crystal & space group & system & theory & theoretical electronic band gap [eV] \\
\hline
CsMg$_4$As$_3$ & P4/mmm & - & DFT-HSE06 & 1.81 \\
LiSiNO & Pmmn & cell parameters taken from LiTiNO & RS-DDH & 4.87 \\